Relaxed structures from a DFT study of an As vacancy near the interface of Al2O3 on As-terminated In0.5Ga0.5As(001)

They can include metastable forms and reference structures, such as a clean host or a free molecule. Learned potentials proposed many of the starting structures, and made any amorphous part.

A periodic cell (Al58As55Ga24H4In24O81, charge -3), relaxed in r2SCAN:
246
Lattice="11.849 0 0 0 11.7451 0 -0.5169 -0.4714 31.2563" pbc="T T T"
As 0.911 0.707 0.205
As 7.898 2.066 0.238
As 4.111 4.614 0.16
As 8.099 7.734 0.234
As 10.629 4.798 0.367
H 5.235 5.616 0.378
As 0.653 6.482 0.508
As 3.435 9.326 0.618
As 9.578 9.688 0.659
In 11.756 2.712 1.571
In 5.744 8.68 1.584
Ga 2.605 11.425 1.647
Ga 8.482 -0.027 1.798
In 5.677 2.842 1.779
Ga 8.979 5.902 1.835
Ga 2.613 5.647 1.886
In 11.677 8.599 1.931
As 4.043 1.227 3.076
As 10.05 1.35 3.123
As 7.364 4.382 3.111
As 4.179 7.108 3.156
As 7.181 10.153 3.227
As 1.401 4.062 3.267
As 1.382 10.097 3.355
As 10.102 7.241 3.501
Ga 8.64 2.781 4.614
In 11.635 -0.055 4.744
In 5.696 5.666 4.732
Ga 2.89 8.601 4.709
Ga 2.71 2.639 4.755
In 11.702 5.588 4.761
Ga 8.623 8.731 4.763
In 5.513 11.512 4.784
As 7.245 1.31 6.097
As 1.456 7.115 6.114
As 4.143 4.133 6.172
As 9.996 4.201 6.156
As 7.277 7.203 6.168
As 10.021 10.166 6.158
As 1.52 1.147 6.27
As 3.887 10.149 6.31
In -0.12 2.732 7.51
Ga 8.661 -0.11 7.599
Ga 2.794 5.667 7.604
Ga 8.666 5.729 7.615
In -0.112 8.7 7.551
In 5.66 8.725 7.572
In 5.649 2.648 7.746
As 10.053 1.372 9.039
As 10.069 7.215 9.031
As 3.955 1.146 9.06
As 1.419 4.231 9.079
As 7.313 4.232 9.072
As 4.202 7.11 9.064
As 7.303 10.172 9.083
Ga 1.345 9.958 9.262
In -0.076 -0.016 10.43
In 5.718 -0.054 10.549
Ga 2.885 2.782 10.512
Ga 8.735 2.826 10.501
In 11.658 5.725 10.506
Ga 2.874 8.588 10.526
Ga 8.733 8.731 10.511
In 5.764 5.707 10.569
As 1.426 1.443 12.029
As 7.401 1.393 12.019
As 10.105 4.226 12.04
As 1.424 7.15 12.016
As 7.352 7.239 11.996
As 4.254 10.048 12.019
As 10.162 10.218 11.969
As 4.155 4.265 12.087
Ga 2.816 -0.158 13.275
Ga 8.82 -0.03 13.435
Ga 8.699 5.733 13.387
In -0.148 8.677 13.446
In 5.826 2.839 13.531
Ga 2.699 5.671 13.512
In -0.124 2.83 13.603
In 5.813 8.658 13.594
As 4.164 1.249 14.792
As 1.463 10.249 14.825
As 10.02 7.164 14.868
As 7.493 10.272 14.899
As 4.047 7.132 14.961
As 10.168 1.351 15.137
As 7.349 4.43 15.051
As 1.427 4.251 15.2
In 5.677 -0.207 16.328
Ga 8.855 8.795 16.327
Ga 2.883 8.869 16.293
Ga 2.812 2.504 16.426
Ga 8.728 2.93 16.425
In 11.563 5.811 16.486
In -0.058 -0.227 16.602
In 5.562 5.724 16.58
As 0.791 7.991 17.541
As 6.625 7.989 17.523
H 8.453 0.345 17.733
As 7.346 1.381 17.744
As 2.141 0.581 17.819
As 4.583 3.498 17.809
As 4.726 9.637 17.897
As 10.689 9.48 17.966
As 9.994 4.542 18.251
H 1.113 7.681 18.992
Al 2.998 3.982 19.432
O 9.605 -0.218 19.756
O 1.402 4.696 19.752
O 6.893 5.907 19.836
Al -0.176 3.779 19.856
Al 6.931 7.858 19.905
O -0.003 1.99 19.973
Al 8.65 5.723 19.973
Al 1.576 1.085 20.091
Al 7.48 1.762 20.155
O 6.953 9.622 20.212
O 4.506 0.406 20.332
O 8.782 7.499 20.409
Al 10.407 1.074 20.502
O 9.139 2.354 20.532
Al 8.325 10.693 20.52
Al 5.599 10.837 20.55
O 3.819 5.194 20.558
Al 4.517 2.04 20.693
O 2.726 2.544 20.686
O 6.141 2.833 20.698
O 7.112 0.191 20.913
Al 5.482 5.762 20.872
Al 2.13 5.872 21.034
O 5.459 7.527 21.085
O 1.135 -0.08 21.303
O 2.634 7.551 21.396
O 11.151 3.888 21.594
O 8.751 4.979 21.612
O 0.386 6.418 21.597
Al 9.849 8.272 21.654
O -0.303 8.923 21.841
O 9.134 9.899 21.884
Al 9.343 3.344 22.024
Al 4.151 8.342 21.993
O 4.729 10.06 21.983
O 10.502 0.762 22.285
O 6.247 5.151 22.407
Al 1.084 7.884 22.377
Al 0.65 10.431 22.378
O 4.435 2.698 22.467
Al 6.195 3.347 22.451
O 1.995 4.795 22.494
Al 0.194 5.012 22.626
O 7.812 2.576 22.664
Al 2.719 3.213 22.681
Al 7.931 5.922 22.92
O 9.295 7.189 22.987
O 1.936 9.426 23.026
Al 9.739 10.883 23.218
Al 11.424 1.871 23.331
O 1.245 2.458 23.283
Al 4.8 11.004 23.545
O 5.894 0.768 23.741
O 10.114 3.023 23.684
O 4.108 7.738 23.699
O 11.408 10.743 23.826
O 8.471 0.048 24.011
Al 7.47 1.508 24.027
O 3.536 0.539 24.09
O 1.241 7.324 24.071
O 7.095 7.089 24.213
O 6.121 3.167 24.303
O 11.445 5.198 24.309
O 6.138 10.028 24.344
Al 4.636 1.967 24.419
O 8.317 4.877 24.387
O 9.06 9.461 24.525
O 3.232 3.314 24.59
Al 8.815 7.74 24.62
Al 2.589 8.59 24.552
Al 5.397 7.197 24.767
O 3.775 9.991 24.823
Al 9.965 4.315 24.914
Al 7.714 10.466 24.947
O 0.001 1.407 24.993
Al 6.683 4.633 25.106
Al 1.546 2.411 25.184
O 5.121 5.492 25.251
Al 0.823 6.11 25.303
Al -0.124 -0.268 25.405
Al 3.029 -0.277 25.651
O 7.887 1.675 25.82
Al 3.602 4.626 25.793
O 2.481 5.915 25.914
O 9.579 6.977 25.945
O 1.37 10.748 25.911
Al 5.321 9.863 25.969
O 4.939 1.991 26.246
O 0.985 3.701 26.213
O 2.467 1.319 26.262
O 5.325 8.105 26.292
O 2.253 8.449 26.307
O 10.324 0.068 26.479
O 9.857 3.467 26.458
Al 9.511 1.684 26.625
O 7.11 10.256 26.578
O 6.82 4.099 26.749
Al 6.545 2.337 26.786
O 0.299 6.742 26.867
O 4.422 11.128 26.854
Al 10.586 7.563 27.242
O 11.149 9.267 27.245
Al 1.149 9.568 27.329
O 3.5 3.867 27.434
Al 3.494 2.046 27.534
Al 2.138 6.983 27.474
Al 1.112 3.678 27.955
Al 5.199 7.629 28.031
Al 10.63 10.836 27.991
O 3.837 6.529 28.226
Al 7.7 10.015 28.245
Al 9.695 3.714 28.346
Al 6.76 4.871 28.338
O 8.442 8.466 28.328
O 0.477 11.145 28.338
O 9.374 1.942 28.388
O 6.888 2.023 28.442
O 6.592 6.606 28.389
O 1.848 2.141 28.593
O 1.771 8.455 28.642
Al 4.747 11.224 28.631
O 11.367 4.109 28.665
O 8.467 4.936 28.742
O 1.675 5.325 28.667
O 9.044 11.124 28.701
O 10.36 6.76 28.826
O 4.692 9.168 28.752
O 4.456 1.345 28.882
Al 3.625 4.896 28.976
O 6.541 11.157 28.99
Al 8.456 6.877 29.108
Al 7.978 0.802 29.238
O 5.426 4.117 29.185
O 2.972 11.044 29.157
Al 1.548 0.468 29.354
Al -0.089 5.724 29.385
Al 3.054 9.282 29.588
Al 5.651 2.375 29.735
H 9.498 9.453 30.492

A periodic cell (Al58As55Ga24H4In24O81, charge -2, net moment 1 μB), relaxed in r2SCAN:
246
Lattice="11.849 0 0 0 11.7451 0 -0.5169 -0.4714 31.2563" pbc="T T T"
As 7.944 2.121 0.221
As 4.137 4.743 0.206
As 0.953 0.843 0.26
As 8.156 7.795 0.267
As 10.719 4.925 0.416
H 5.251 5.767 0.362
As 0.729 6.613 0.514
As 9.651 9.756 0.632
As 3.506 9.408 0.655
In 5.829 8.791 1.626
Ga 2.649 11.513 1.639
In 0.005 2.869 1.66
In 5.745 2.993 1.715
Ga 8.568 0.069 1.759
Ga 2.662 5.799 1.933
Ga 9.059 6.009 1.883
In 11.72 8.691 1.951
As 4.114 1.366 3.014
As 10.12 1.441 3.128
As 7.432 4.479 3.112
As 4.233 7.237 3.22
As 7.35 10.23 3.233
As 1.424 4.304 3.396
As 1.428 10.196 3.369
As 10.165 7.355 3.557
In 5.71 -0.019 4.619
Ga 8.74 2.906 4.603
Ga 2.858 2.815 4.669
In 5.78 5.771 4.738
Ga 2.866 8.68 4.744
In 11.539 11.627 4.754
Ga 8.778 8.858 4.905
In -0.073 5.879 4.989
As 1.444 1.364 6.055
As 7.358 1.415 6.071
As 4.21 10.213 6.121
As 4.207 4.239 6.17
As 10.063 4.311 6.197
As 7.358 7.268 6.199
As 1.501 7.458 6.43
As 10.243 10.106 6.425
Ga 8.718 -0.106 7.533
Ga 2.567 11.461 7.547
In 11.711 2.798 7.581
Ga 2.834 5.745 7.604
In 5.746 2.74 7.67
Ga 8.781 5.855 7.703
In 5.741 8.72 7.654
In 0.94 9.42 8.439
As 10.271 7.422 8.947
As 4.063 1.208 9.017
As 10.062 1.333 9.026
As 1.427 4.287 9.071
As 7.368 4.273 9.073
As 4.199 7.137 9.095
As 7.369 10.189 9.087
In 11.593 11.378 10.335
Ga 2.757 2.724 10.469
Ga 8.71 2.772 10.511
In 11.543 5.727 10.468
Ga 2.575 8.445 10.47
Ga 8.747 8.619 10.477
In 5.682 11.546 10.547
In 5.723 5.648 10.586
As 1.331 1.208 11.838
As 4.071 9.941 11.885
As 7.333 1.327 11.982
As 4.098 4.152 12.038
As 10.068 4.163 12.019
As 7.313 7.178 11.979
As 10.054 10.095 12.034
As 1.336 6.998 12.067
Ga 2.757 11.502 13.232
Ga 8.731 -0.09 13.445
Ga 8.639 5.651 13.374
In -0.179 2.658 13.489
In 5.772 2.76 13.522
Ga 2.645 5.528 13.513
In -0.2 8.576 13.473
In 5.683 8.573 13.502
As 4.098 1.165 14.756
As 1.41 10.181 14.799
As 7.372 10.185 14.841
As 3.982 7.032 14.922
As 9.943 7.074 14.856
As 7.294 4.35 15.033
As 10.11 1.268 15.111
As 1.35 4.086 15.135
Ga 8.748 8.711 16.28
Ga 2.826 8.784 16.253
In 5.6 11.457 16.318
Ga 2.752 2.4 16.416
Ga 8.68 2.856 16.417
In 11.505 5.696 16.431
In 5.514 5.658 16.56
In -0.113 11.435 16.591
As 0.721 7.894 17.477
As 6.556 7.925 17.508
H 8.396 0.26 17.721
As 7.294 1.303 17.736
As 2.09 0.485 17.816
As 4.522 3.439 17.774
As 10.607 9.387 17.904
As 4.637 9.551 17.862
As 9.956 4.483 18.242
H 1.037 7.59 18.931
Al 2.977 3.958 19.426
O 9.608 -0.25 19.741
O 1.382 4.675 19.745
Al -0.194 3.754 19.849
O 6.869 5.89 19.828
Al 6.906 7.842 19.894
O -0.015 1.966 19.967
Al 8.626 5.703 19.961
Al 1.557 1.054 20.085
Al 7.461 1.735 20.152
O 6.932 9.615 20.18
O 4.519 0.377 20.311
O 8.759 7.481 20.4
Al 10.394 1.049 20.496
O 9.121 2.326 20.522
O 3.804 5.175 20.54
Al 8.326 10.666 20.505
Al 5.615 10.831 20.6
Al 4.5 2.009 20.69
O 2.714 2.51 20.664
O 6.121 2.807 20.689
O 7.124 0.168 20.938
Al 5.462 5.75 20.869
Al 2.114 5.856 21.026
O 5.444 7.517 21.085
O 1.127 -0.102 21.309
O 2.624 7.532 21.403
O 11.133 3.872 21.583
O 8.733 4.96 21.599
O 0.374 6.402 21.594
Al 9.837 8.248 21.649
O -0.315 8.903 21.847
O 9.119 9.873 21.877
Al 9.326 3.325 22.011
Al 4.137 8.328 22.002
O 4.725 10.047 22.003
O 10.489 0.74 22.28
Al 6.177 3.33 22.445
O 6.229 5.135 22.399
Al 1.073 7.862 22.387
Al 0.639 10.411 22.382
O 4.416 2.675 22.461
O 1.98 4.772 22.482
Al 0.179 4.994 22.617
O 7.793 2.561 22.655
Al 2.705 3.195 22.69
Al 7.916 5.906 22.909
O 9.282 7.169 22.982
O 1.923 9.407 23.037
Al 9.725 10.856 23.217
Al 11.409 1.849 23.328
O 1.231 2.437 23.288
Al 4.785 10.989 23.567
O 5.881 0.755 23.744
O 10.098 3.004 23.671
O 4.098 7.73 23.709
O 11.397 10.731 23.83
O 8.461 0.028 24.012
Al 7.463 1.487 24.016
O 3.524 0.527 24.102
O 1.234 7.298 24.081
O 7.084 7.071 24.215
O 6.103 3.161 24.301
O 11.435 5.179 24.302
Al 4.625 1.956 24.422
O 8.306 4.864 24.376
O 6.124 10.014 24.362
O 9.046 9.442 24.523
O 3.218 3.308 24.591
Al 8.805 7.72 24.618
Al 2.576 8.572 24.564
Al 5.389 7.192 24.776
O 3.758 9.98 24.842
Al 9.952 4.301 24.893
O -0.025 1.404 25.003
Al 7.705 10.45 24.958
Al 6.672 4.631 25.098
Al 1.527 2.407 25.19
O 5.111 5.487 25.254
Al 0.819 6.076 25.311
Al -0.137 -0.278 25.406
Al 3.015 -0.282 25.665
O 7.885 1.673 25.806
Al 3.597 4.62 25.795
O 2.481 5.913 25.927
O 1.353 10.754 25.944
O 9.569 6.97 25.952
Al 5.31 9.856 25.987
O 4.929 1.989 26.249
O 0.975 3.71 26.213
O 2.455 1.321 26.267
O 5.322 8.096 26.306
O 2.233 8.447 26.322
O 9.853 3.461 26.44
O 10.313 0.048 26.483
Al 9.512 1.672 26.606
O 7.1 10.259 26.592
O 6.818 4.103 26.746
Al 6.542 2.339 26.765
O 0.296 6.723 26.875
O 4.412 11.129 26.866
Al 10.589 7.548 27.24
O 11.145 9.255 27.263
O 3.496 3.867 27.44
Al 1.14 9.566 27.353
Al 3.487 2.048 27.535
Al 2.13 6.982 27.481
Al 1.099 3.681 27.96
Al 5.198 7.625 28.046
Al 10.617 10.825 27.998
O 3.828 6.532 28.239
Al 9.686 3.716 28.302
Al 6.755 4.862 28.344
Al 7.683 10.021 28.261
O 9.371 1.942 28.369
O 6.887 2.019 28.421
O 6.586 6.596 28.424
O 8.412 8.47 28.353
O 0.453 11.139 28.389
O 1.84 2.146 28.595
Al 4.74 11.23 28.64
O 11.348 4.106 28.671
O 1.668 5.31 28.688
O 1.773 8.454 28.665
O 9.035 11.126 28.71
O 8.461 4.919 28.759
O 10.345 6.757 28.83
O 4.692 9.169 28.763
O 4.446 1.35 28.893
Al 3.611 4.9 28.98
O 6.533 11.172 29.008
Al 8.449 6.879 29.12
Al 7.987 0.815 29.22
O 5.417 4.105 29.192
O 2.96 11.048 29.161
Al 1.542 0.48 29.365
Al -0.115 5.716 29.411
Al 3.056 9.289 29.597
Al 5.664 2.368 29.711
H 9.612 9.44 30.466

A periodic cell (Al58As55Ga24H4In24O81, charge -1), relaxed in r2SCAN:
246
Lattice="11.849 0 0 0 11.7451 0 -0.5169 -0.4714 31.2563" pbc="T T T"
As 0.936 0.788 0.247
As 4.131 4.758 0.228
As 7.925 2.08 0.252
As 8.102 7.767 0.283
As 10.658 4.871 0.43
H 5.258 5.764 0.406
As 0.667 6.558 0.513
As 3.495 9.386 0.657
As 9.567 9.734 0.693
In 11.812 2.799 1.631
Ga 2.635 11.485 1.637
In 5.706 2.961 1.717
In 5.802 8.766 1.66
Ga 8.488 0.026 1.832
Ga 2.625 5.793 1.932
Ga 9.004 5.973 1.886
In 11.684 8.661 1.924
As 4.099 1.312 3.038
As 7.384 4.442 3.125
As 10.091 1.388 3.154
As 1.413 4.219 3.341
As 4.172 7.25 3.258
As 1.389 10.168 3.355
As 7.254 10.205 3.353
As 10.127 7.329 3.544
Ga 8.681 2.842 4.592
Ga 2.848 2.777 4.656
In 5.733 5.758 4.722
Ga 2.794 8.697 4.784
In 11.56 11.61 4.77
In 5.559 11.66 4.771
In 11.715 5.747 4.866
Ga 8.749 8.796 4.925
As 7.346 1.337 6.092
As 1.395 1.405 6.087
As 4.205 4.193 6.158
As 9.981 4.291 6.153
As 7.263 7.285 6.212
As 1.451 7.264 6.303
As 3.935 10.258 6.349
As 10.238 10.091 6.442
Ga 8.731 -0.112 7.603
In 11.624 2.833 7.572
Ga 2.806 5.663 7.58
Ga 8.662 5.792 7.627
In 5.802 2.763 7.653
In 5.658 8.768 7.676
Ga 2.429 0.021 7.873
In 0.253 8.725 8.245
As 4.158 1.347 9.104
As 10.13 1.281 9.06
As 1.414 4.25 9.073
As 7.365 4.271 9.1
As 4.122 7.133 9.052
As 10.07 7.204 9.085
As 7.354 10.176 9.094
In 0.343 11.477 9.896
Ga 2.519 8.393 10.449
Ga 8.738 2.734 10.514
In 11.561 5.622 10.538
Ga 2.809 2.806 10.552
In 5.723 5.717 10.58
Ga 8.771 8.722 10.555
In 5.697 11.554 10.573
As 4.021 9.945 11.829
As 10.317 10.261 11.774
As 1.382 1.27 11.859
As 7.354 1.328 11.987
As 7.33 7.227 11.976
As 10.042 4.13 12.057
As 4.149 4.231 12.074
As 1.295 7.015 12.073
Ga 2.776 11.529 13.229
Ga 8.862 -0.101 13.327
Ga 8.643 5.681 13.38
In 11.618 8.672 13.415
In -0.163 2.664 13.515
In 5.812 2.784 13.533
Ga 2.673 5.582 13.527
In 5.676 8.603 13.487
As 4.133 1.184 14.738
As 7.441 10.214 14.747
As 9.974 7.116 14.818
As 1.422 10.207 14.779
As 3.994 7.083 14.926
As 7.317 4.381 15.038
As 10.124 1.267 15.099
As 1.369 4.125 15.118
Ga 8.762 8.735 16.243
Ga 2.844 8.84 16.251
In 5.682 11.488 16.265
Ga 2.786 2.433 16.398
Ga 8.709 2.878 16.415
In 11.525 5.739 16.42
In 5.528 5.695 16.556
In -0.087 11.463 16.583
As 0.741 7.934 17.464
As 6.589 7.956 17.491
H 8.435 0.293 17.725
As 7.326 1.329 17.73
As 4.543 3.48 17.748
As 2.118 0.514 17.796
As 4.684 9.605 17.82
As 10.614 9.418 17.875
As 9.982 4.504 18.227
H 1.044 7.625 18.919
Al 3 3.962 19.424
O 9.622 -0.243 19.737
O 1.402 4.678 19.744
Al -0.174 3.762 19.847
O 6.882 5.9 19.816
Al 6.923 7.849 19.887
O -0.002 1.973 19.957
Al 8.639 5.711 19.958
Al 1.571 1.061 20.074
Al 7.468 1.746 20.156
O 6.945 9.62 20.176
O 4.525 0.371 20.314
O 8.776 7.488 20.394
Al 10.406 1.058 20.491
O 9.131 2.337 20.515
O 3.821 5.176 20.54
Al 8.34 10.673 20.501
O 2.737 2.511 20.648
Al 5.631 10.834 20.604
Al 4.504 1.993 20.726
O 6.116 2.806 20.694
O 7.135 0.175 20.932
Al 5.477 5.756 20.864
Al 2.13 5.856 21.028
O 5.456 7.524 21.074
O 1.138 -0.098 21.294
O 2.637 7.533 21.403
O 11.146 3.877 21.58
O 8.743 4.966 21.596
O 0.388 6.404 21.594
Al 9.847 8.253 21.65
O -0.304 8.906 21.841
O 9.129 9.88 21.874
Al 9.338 3.33 22.008
Al 4.151 8.329 22.003
O 4.741 10.048 22.005
O 10.499 0.75 22.274
Al 6.185 3.337 22.449
O 6.241 5.14 22.395
Al 1.085 7.866 22.384
Al 0.651 10.416 22.372
O 4.421 2.675 22.478
O 1.993 4.777 22.488
Al 0.19 4.997 22.619
O 7.802 2.566 22.651
Al 2.716 3.206 22.718
Al 7.927 5.908 22.911
O 9.289 7.173 22.982
O 1.935 9.412 23.033
Al 9.734 10.864 23.212
Al 11.418 1.852 23.33
O 1.241 2.441 23.298
Al 4.796 10.99 23.57
O 5.893 0.758 23.746
O 10.108 3.01 23.67
O 4.108 7.731 23.711
O 11.407 10.738 23.822
O 8.474 0.037 24.012
Al 7.473 1.496 24.018
O 3.535 0.528 24.11
O 1.24 7.308 24.082
O 7.092 7.072 24.219
O 6.116 3.163 24.306
O -0.402 5.181 24.308
Al 4.637 1.956 24.43
O 8.316 4.866 24.381
O 6.136 10.019 24.366
O 9.056 9.449 24.521
O 3.227 3.309 24.605
Al 8.811 7.727 24.617
Al 2.585 8.578 24.561
Al 5.398 7.194 24.78
O 3.769 9.98 24.845
Al 9.962 4.301 24.897
O -0.022 1.405 25.006
Al 7.717 10.459 24.959
Al 6.683 4.633 25.107
Al 1.531 2.403 25.203
O 5.12 5.488 25.262
Al 0.823 6.091 25.314
Al -0.131 -0.279 25.402
Al 3.023 -0.285 25.669
O 7.894 1.673 25.813
Al 3.606 4.622 25.805
O 2.482 5.909 25.933
O 1.358 10.75 25.939
O 9.572 6.981 25.955
Al 5.321 9.857 25.988
O 0.98 3.696 26.233
O 2.462 1.315 26.278
O 4.941 1.985 26.258
O 5.331 8.098 26.312
O 2.241 8.445 26.321
O 9.86 3.463 26.448
O 10.321 0.047 26.486
Al 9.523 1.672 26.61
O 7.113 10.262 26.594
Al 6.553 2.335 26.775
O 6.82 4.1 26.756
O 0.301 6.719 26.89
O 4.418 11.122 26.874
Al 10.593 7.551 27.243
O 11.15 9.254 27.268
Al 1.146 9.563 27.349
Al 3.497 2.047 27.54
O 3.51 3.867 27.451
Al 2.144 6.984 27.48
Al 1.102 3.672 27.975
Al 10.627 10.827 27.998
Al 5.208 7.625 28.05
O 3.837 6.531 28.245
Al 9.691 3.715 28.308
Al 7.69 10.025 28.263
O 9.379 1.94 28.377
O 6.899 2.028 28.438
Al 6.756 4.853 28.355
O 6.591 6.588 28.428
O 8.403 8.472 28.38
O 0.467 11.137 28.383
O 1.85 2.143 28.612
Al 4.748 11.226 28.645
O 11.352 4.111 28.686
O 1.677 5.308 28.698
O 1.78 8.452 28.666
O 9.048 11.123 28.72
O 8.464 4.917 28.768
O 10.343 6.761 28.834
O 4.702 9.166 28.777
O 4.454 1.347 28.898
Al 3.619 4.901 28.987
O 6.543 11.177 29.01
Al 8.441 6.872 29.118
Al 7.997 0.811 29.226
O 5.42 4.102 29.218
O 2.973 11.046 29.179
Al 1.551 0.472 29.363
Al -0.096 5.733 29.381
Al 3.064 9.285 29.599
Al 5.669 2.36 29.717
H 9.454 9.514 30.521

A periodic cell (Al58As55Ga24H4In24O81, charge -1), relaxed in r2SCAN:
246
Lattice="11.849 0 0 0 11.7451 0 -0.5169 -0.4714 31.2563" pbc="T T T"
As 7.946 2.109 0.229
As 4.133 4.739 0.202
As 0.958 0.828 0.259
As 8.15 7.783 0.268
As 10.698 4.918 0.409
H 5.243 5.768 0.367
As 0.711 6.599 0.498
As 9.643 9.744 0.626
As 3.524 9.415 0.657
In 0 2.864 1.624
In 5.84 8.777 1.621
Ga 2.666 11.517 1.634
Ga 8.562 0.053 1.747
In 5.741 2.991 1.697
Ga 2.647 5.79 1.91
Ga 9.044 5.997 1.881
In 11.721 8.686 1.922
As 4.123 1.369 3.02
As 10.098 1.462 3.096
As 7.414 4.474 3.115
As 4.217 7.225 3.2
As 7.353 10.218 3.246
As 1.431 10.185 3.347
As 1.421 4.28 3.369
As 10.178 7.34 3.542
In 5.708 -0.027 4.619
Ga 8.719 2.901 4.595
In 11.585 -0.044 4.667
Ga 2.855 2.82 4.664
In 5.758 5.769 4.726
Ga 2.862 8.662 4.719
Ga 8.766 8.804 4.874
In 11.765 5.827 4.951
As 1.455 1.371 6.061
As 7.34 1.419 6.081
As 4.189 10.202 6.097
As 4.186 4.258 6.185
As 10.046 4.293 6.192
As 7.338 7.259 6.201
As 10.191 10.228 6.313
As 1.465 7.425 6.383
Ga 2.479 11.349 7.527
Ga 8.71 -0.043 7.573
In 11.683 2.77 7.57
Ga 2.763 5.729 7.61
In 5.754 8.775 7.625
In 5.698 2.721 7.675
Ga 8.749 5.827 7.683
In 0.388 9.445 8.026
As 10.218 7.403 8.947
As 4.011 1.158 8.991
As 10.11 1.296 9.087
As 1.411 4.25 9.07
As 7.342 4.257 9.068
As 4.162 7.187 9.058
As 7.387 10.195 9.086
In 11.646 11.206 10.308
In 11.548 5.718 10.425
In 5.72 -0.139 10.506
Ga 2.749 2.682 10.471
Ga 8.724 2.779 10.511
Ga 8.739 8.633 10.512
In 5.703 5.653 10.576
Ga 2.972 8.27 10.856
As 1.302 1.163 11.812
As 7.339 1.357 11.992
As 4.08 4.149 12.021
As 10.078 4.186 12.011
As 7.301 7.173 11.978
As 4.185 10.031 11.992
As 1.291 7.022 12.073
As 10.027 10.114 12.061
Ga 2.728 11.542 13.273
Ga 8.64 5.655 13.377
Ga 8.724 -0.065 13.467
In -0.186 2.643 13.468
In 5.771 2.787 13.526
Ga 2.655 5.53 13.514
In 11.617 8.623 13.513
In 5.757 8.562 13.59
As 4.103 1.191 14.761
As 1.413 10.189 14.817
As 3.987 7.036 14.92
As 9.935 7.081 14.863
As 7.386 10.223 14.89
As 7.3 4.362 15.037
As 10.109 1.286 15.12
As 1.331 4.098 15.106
Ga 8.755 8.722 16.305
Ga 2.832 8.786 16.26
Ga 2.754 2.438 16.407
Ga 8.683 2.873 16.439
In 11.499 5.701 16.435
In 5.582 11.482 16.351
In 5.514 5.664 16.568
In -0.113 11.454 16.605
As 0.728 7.893 17.475
As 6.556 7.93 17.51
H 8.389 0.272 17.725
As 7.291 1.319 17.749
As 2.095 0.514 17.801
As 4.524 3.462 17.756
As 10.622 9.394 17.913
As 4.631 9.548 17.862
As 9.961 4.484 18.243
H 1.05 7.591 18.926
Al 2.988 3.958 19.43
O 9.615 -0.246 19.734
O 1.391 4.674 19.745
O 6.871 5.894 19.825
Al -0.183 3.755 19.854
Al 6.91 7.846 19.899
O -0.01 1.968 19.964
Al 8.627 5.708 19.964
Al 1.562 1.058 20.081
Al 7.462 1.742 20.17
O 6.936 9.623 20.173
O 4.532 0.369 20.306
O 8.764 7.486 20.397
Al 10.398 1.052 20.496
O 9.126 2.331 20.52
O 3.811 5.174 20.542
Al 8.336 10.67 20.504
O 2.729 2.503 20.644
Al 5.632 10.836 20.626
Al 4.497 1.991 20.723
O 6.109 2.805 20.696
Al 5.465 5.754 20.872
O 7.136 0.171 20.952
Al 2.121 5.855 21.029
O 5.449 7.522 21.085
O 1.137 -0.104 21.298
O 2.63 7.531 21.403
O 11.137 3.875 21.583
O 8.735 4.963 21.598
O 0.379 6.403 21.593
Al 9.844 8.249 21.649
O -0.308 8.904 21.844
O 9.126 9.874 21.874
Al 9.33 3.328 22.012
Al 4.139 8.33 22.006
O 4.735 10.048 22.012
O 10.495 0.742 22.277
O 6.232 5.137 22.399
Al 1.079 7.863 22.387
Al 0.648 10.413 22.378
O 4.411 2.671 22.475
Al 6.176 3.335 22.451
O 1.983 4.774 22.487
O 7.794 2.562 22.649
Al 0.181 4.998 22.62
Al 2.71 3.207 22.728
Al 7.92 5.908 22.912
O 9.288 7.169 22.98
O 1.932 9.408 23.035
Al 9.73 10.853 23.218
Al 11.41 1.849 23.333
O 1.235 2.436 23.298
Al 4.79 10.987 23.578
O 5.887 0.756 23.742
O 10.1 3.006 23.671
O 4.102 7.729 23.712
O 11.405 10.733 23.826
O 8.469 0.03 24.01
Al 7.469 1.488 24.014
O 3.53 0.526 24.11
O 1.235 7.303 24.083
O 7.089 7.074 24.213
O 6.107 3.161 24.303
O 11.44 5.18 24.306
Al 4.632 1.953 24.43
O 8.309 4.864 24.377
O 6.131 10.017 24.368
O 9.053 9.446 24.521
O 3.222 3.31 24.601
Al 8.81 7.723 24.616
Al 2.58 8.574 24.566
Al 5.395 7.194 24.777
O 3.764 9.978 24.848
Al 9.956 4.303 24.895
O -0.029 1.403 25.009
Al 7.713 10.455 24.961
Al 6.677 4.631 25.102
Al 1.523 2.402 25.202
O 5.117 5.489 25.257
Al 0.82 6.082 25.315
Al -0.134 -0.282 25.406
Al 3.019 -0.285 25.671
O 7.892 1.673 25.805
Al 3.603 4.623 25.801
O 2.482 5.911 25.93
O 1.356 10.752 25.945
O 9.573 6.974 25.95
Al 5.318 9.856 25.993
O 0.976 3.704 26.224
O 2.458 1.317 26.274
O 4.936 1.985 26.254
O 5.331 8.096 26.309
O 2.237 8.446 26.324
O 9.857 3.462 26.442
O 10.315 0.043 26.484
Al 9.521 1.671 26.603
O 7.108 10.263 26.596
O 6.821 4.1 26.749
Al 6.55 2.336 26.766
O 0.299 6.72 26.886
O 4.418 11.127 26.871
Al 10.591 7.551 27.238
O 11.149 9.255 27.265
O 3.506 3.866 27.443
Al 1.144 9.564 27.355
Al 3.493 2.047 27.537
Al 2.14 6.983 27.48
Al 1.102 3.676 27.968
Al 5.207 7.624 28.047
Al 10.622 10.825 27.999
O 3.837 6.531 28.24
Al 9.692 3.715 28.301
Al 6.759 4.857 28.347
Al 7.688 10.024 28.264
O 9.377 1.941 28.369
O 6.894 2.022 28.425
O 6.593 6.592 28.426
O 8.41 8.471 28.36
O 0.458 11.137 28.392
O 1.847 2.144 28.603
Al 4.747 11.229 28.643
O 11.352 4.109 28.677
O 1.677 5.309 28.689
O 1.779 8.452 28.669
O 9.043 11.124 28.719
O 8.466 4.917 28.761
O 10.344 6.76 28.827
O 4.702 9.167 28.767
O 4.451 1.348 28.896
Al 3.619 4.899 28.977
O 6.54 11.176 29.012
Al 8.448 6.874 29.111
Al 7.996 0.815 29.217
O 5.423 4.104 29.201
O 2.967 11.046 29.167
Al 1.549 0.477 29.362
Al -0.101 5.73 29.382
Al 3.066 9.287 29.595
Al 5.668 2.365 29.708
H 9.595 9.428 30.458
